* ZnTe (Pmmn), (010) surface, 6.6 Å film: HSE06 average nearest-neighbour interatomic distance 2.627 Å, film thickness (nucleus to nucleus) 4.478 Å, shortest interatomic contact 2.606 Å